Computed values

| Formula | Space group | Functional | Remark | Result |
|---|---|---|---|---|
| Mn$_8$CoNi$_3$Al$_4$ | No. 215 | PET-OMat-S (machine-learned potential) | - | Voigt–Reuss–Hill shear modulus 77.31 GPa; Hill Young's modulus E$_H$ 191.3 GPa; maximum phonon frequency at Γ (simulation cell) 359.5 cm^-1; Hill-averaged Poisson ratio 0.237; longitudinal wave velocity of the polycrystalline aggregate 5.750 km/s; S-wave velocity of the polycrystalline material 3.376 km/s |
| BaMn$_2$Al$_9$ | No. 191 | r2SCAN meta-GGA | doubtful | Voigt–Reuss–Hill shear modulus 53.79 GPa; Hill Young's modulus E$_H$ 128.9 GPa; elastic stiffness constant C$_{11}$ 141.0 GPa; elastic stiffness constant C$_{12}$ 51.98 GPa; elastic stiffness constant C$_{13}$ 31.19 GPa; elastic stiffness constant C$_{33}$ 131.9 GPa |
| ZnSnPBi | Cc | PET-MAD-S 1.6 (machine-learned potential) | - | Voigt–Reuss–Hill shear modulus 26.87 GPa; Hill Young's modulus E$_H$ 68.41 GPa; maximum phonon frequency at Γ (simulation cell) 322.2 cm^-1; Hill-averaged Poisson ratio 0.273; longitudinal wave velocity of the polycrystalline aggregate 3.695 km/s; S-wave velocity of the polycrystalline material 2.065 km/s |
| Pt$_8$PdAl$_2$ | No. 12 | PET-OMat-S (machine-learned potential) | - | Voigt–Reuss–Hill shear modulus 58.34 GPa; Hill Young's modulus E$_H$ 160.2 GPa; Hill-averaged Poisson ratio 0.373; longitudinal wave velocity of the polycrystalline aggregate 4.112 km/s; S-wave velocity of the polycrystalline material 1.850 km/s; elastic Debye temperature θ$_D$ 250.5 K |
| Ru$_2$Co$_7$Cu$_7$ | No. 156 | MACE-MPA-0 (machine-learned potential) | - | Voigt–Reuss–Hill shear modulus 72.07 GPa; Hill Young's modulus E$_H$ 188.8 GPa; elastic stiffness constant C$_{11}$ 289.7 GPa; elastic stiffness constant C$_{12}$ 144.9 GPa; elastic stiffness constant C$_{13}$ 83.25 GPa; elastic stiffness constant C$_{33}$ 290.5 GPa |
| Pd$_3$Cd | No. 194 | PET-MAD-S 1.6 (machine-learned potential) | - | Voigt–Reuss–Hill shear modulus 39.89 GPa; Hill Young's modulus E$_H$ 109.5 GPa; elastic stiffness constant C$_{11}$ 190.4 GPa; elastic stiffness constant C$_{12}$ 126.9 GPa; elastic stiffness constant C$_{13}$ 104.1 GPa; elastic stiffness constant C$_{33}$ 237.0 GPa |
| LiSnAs | No. 166 | vdW-DF-cx | - | Voigt–Reuss–Hill shear modulus 28.92 GPa; Hill Young's modulus E$_H$ 71.03 GPa; elastic stiffness constant C$_{11}$ 90.57 GPa; elastic stiffness constant C$_{12}$ 32.50 GPa; elastic stiffness constant C$_{13}$ 24.63 GPa |
| Ti$_2$V$_2$N | No. 123 | PET-OMAD-S (machine-learned potential) | - | Voigt–Reuss–Hill shear modulus 76.21 GPa; Hill Young's modulus E$_H$ 201.5 GPa; Hill-averaged Poisson ratio 0.322; longitudinal wave velocity of the polycrystalline aggregate 7.292 km/s; S-wave velocity of the polycrystalline material 3.734 km/s; elastic Debye temperature θ$_D$ 531.5 K |
| HfTaNb | No. 156 | PET-OMAD-S (machine-learned potential) | - | Voigt–Reuss–Hill shear modulus 29.99 GPa; Hill Young's modulus E$_H$ 83.69 GPa; elastic stiffness constant C$_{11}$ 172.1 GPa; elastic stiffness constant C$_{12}$ 129.6 GPa; elastic stiffness constant C$_{13}$ 103.9 GPa; elastic stiffness constant C$_{33}$ 180.7 GPa |
| Ti$_6$RuCu$_5$ | No. 35 | PET-MAD-S 1.6 (machine-learned potential) | - | Voigt–Reuss–Hill shear modulus 54.53 GPa; Hill Young's modulus E$_H$ 143.2 GPa; Hill-averaged Poisson ratio 0.313; longitudinal wave velocity of the polycrystalline aggregate 5.410 km/s; S-wave velocity of the polycrystalline material 2.822 km/s; elastic Debye temperature θ$_D$ 387.6 K |
| Ti$_2$V$_{10}$Cr$_3$Mo | No. 47 | PET-OMat-S (machine-learned potential) | - | Voigt–Reuss–Hill shear modulus 16.68 GPa; Hill Young's modulus E$_H$ 48.45 GPa; maximum phonon frequency at Γ (simulation cell) 284.0 cm^-1; excess enthalpy over a mechanical mixture of I4/mmm TiV$_5$Mo$_2$ and I4/mmm TiV$_5$Cr$_2$ 3.425 meV/atom; Hill-averaged Poisson ratio 0.453; longitudinal wave velocity of the polycrystalline aggregate 5.413 km/s |
| YCu4P2 | P42/mnm | PET-OMat-S (machine-learned potential) | - | Voigt–Reuss–Hill shear modulus 59.15 GPa; Hill Young's modulus E$_H$ 152.9 GPa; elastic stiffness constant C$_{11}$ 192.6 GPa; elastic stiffness constant C$_{12}$ 97.10 GPa; elastic stiffness constant C$_{13}$ 76.80 GPa; elastic stiffness constant C$_{33}$ 216.4 GPa |
| SrMgZnCuSi2 | C2/m | PET-OMat-S (machine-learned potential) | - | Voigt–Reuss–Hill shear modulus 33.99 GPa; Hill Young's modulus E$_H$ 86.25 GPa; maximum phonon frequency at Γ (simulation cell) 298.2 cm^-1; excess enthalpy over a mechanical mixture of P$\bar{3}$m1 SrMgZn$_2$Si$_2$ and P$\bar{3}$m1 SrMgCu$_2$Si$_2$ 0.909 meV/atom; Hill-averaged Poisson ratio 0.269; longitudinal wave velocity of the polycrystalline aggregate 5.023 km/s |
| LiSbSe$_2$ | No. 141 | DFT (PBEsol) | - | Voigt–Reuss–Hill shear modulus 31.18 GPa; Hill Young's modulus E$_H$ 77.53 GPa; elastic stiffness constant C$_{11}$ 142.2 GPa; elastic stiffness constant C$_{12}$ 26.77 GPa; elastic stiffness constant C$_{13}$ 13.16 GPa; elastic stiffness constant C$_{33}$ 81.77 GPa |
| La$_2$PtSe | No. 166 | PET-OMAD-S (machine-learned potential) | - | Voigt–Reuss–Hill shear modulus 12.99 GPa; Hill Young's modulus E$_H$ 36.77 GPa; elastic stiffness constant C$_{11}$ 89.38 GPa; elastic stiffness constant C$_{12}$ 60.34 GPa; elastic stiffness constant C$_{13}$ 62.45 GPa; elastic stiffness constant C$_{33}$ 103.7 GPa |
| ordered MnP$_{0.25}$Sb$_{0.25}$As$_{0.5}$ | No. 8 | MACE-MPA-0 (machine-learned potential) | - | Voigt–Reuss–Hill shear modulus 59.05 GPa; Hill Young's modulus E$_H$ 125.8 GPa; maximum phonon frequency at Γ (simulation cell) 294.8 cm^-1; excess enthalpy over a mechanical mixture of Pm Mn$_4$PAs$_3$ and Pm Mn$_4$PSb$_3$ 40.26 meV/atom; Hill-averaged Poisson ratio 0.065; longitudinal wave velocity of the polycrystalline aggregate 4.186 km/s |
| CaZnSiGeN$_4$ | No. 82 | N12 | - | Voigt–Reuss–Hill shear modulus 67.33 GPa; Hill Young's modulus E$_H$ 176.7 GPa; elastic stiffness constant C$_{11}$ 281.8 GPa; elastic stiffness constant C$_{12}$ 97.66 GPa; elastic stiffness constant C$_{13}$ 139.8 GPa; elastic stiffness constant C$_{33}$ 152.4 GPa |
| BaPb$_2$S$_3$ | No. 164 | MACE-MPA-0 (machine-learned potential) | - | Voigt–Reuss–Hill shear modulus 23.84 GPa; Hill Young's modulus E$_H$ 60.56 GPa; elastic stiffness constant C$_{11}$ 77.35 GPa; elastic stiffness constant C$_{12}$ 26.97 GPa; elastic stiffness constant C$_{13}$ 32.63 GPa; elastic stiffness constant C$_{33}$ 58.21 GPa |
| Ba2SeH2 | I4/mmm | HSE06 hybrid DFT | - | Voigt–Reuss–Hill shear modulus 17.38 GPa; Hill Young's modulus E$_H$ 44.88 GPa; elastic stiffness constant C$_{11}$ 79.85 GPa; elastic stiffness constant C$_{12}$ 11.22 GPa; elastic stiffness constant C$_{13}$ 19.19 GPa; elastic stiffness constant C$_{33}$ 63.46 GPa |
| KGeH3 | P21/m | PET-OMat-S+D3(BJ) (machine-learned potential) | - | Voigt–Reuss–Hill shear modulus 8.26 GPa; Hill Young's modulus E$_H$ 20.22 GPa; Hill-averaged Poisson ratio 0.224; longitudinal wave velocity of the polycrystalline aggregate 3.132 km/s; S-wave velocity of the polycrystalline material 1.868 km/s; elastic Debye temperature θ$_D$ 243.8 K |
| Ti$_5$PdSb$_2$ | No. 140 | SevenNet-l3i5 (machine-learned potential) | - | Voigt–Reuss–Hill shear modulus 30.66 GPa; Hill Young's modulus E$_H$ 84.49 GPa; elastic stiffness constant C$_{11}$ 180.4 GPa; elastic stiffness constant C$_{12}$ 116.4 GPa; elastic stiffness constant C$_{13}$ 69.89 GPa; elastic stiffness constant C$_{33}$ 172.9 GPa |
| Ga$_2$SSe$_2$ | No. 8 | r2SCAN meta-GGA | - | Voigt–Reuss–Hill shear modulus 23.18 GPa; Hill Young's modulus E$_H$ 56.76 GPa; Hill-averaged Poisson ratio 0.224; longitudinal wave velocity of the polycrystalline aggregate 3.803 km/s; S-wave velocity of the polycrystalline material 2.268 km/s; elastic Debye temperature θ$_D$ 258.1 K |
| Ba$_2$LaFeO$_6$ | No. 225 | HSE06 hybrid DFT | not the ground state | Voigt–Reuss–Hill shear modulus 57.25 GPa; Hill Young's modulus E$_H$ 150.2 GPa; elastic stiffness constant C$_{11}$ 252.1 GPa; elastic stiffness constant C$_{12}$ 73.37 GPa; elastic stiffness constant C$_{44}$ 42.17 GPa; maximum local spin moment 2.906 μB |
| ordered CuGa$_{0.75}$Al$_{0.25}$O$_2$ | No. 164 | DFT (PBEsol) | - | Voigt–Reuss–Hill shear modulus 66.86 GPa; Hill Young's modulus E$_H$ 177.5 GPa; elastic stiffness constant C$_{11}$ 255.4 GPa; elastic stiffness constant C$_{12}$ 85.54 GPa |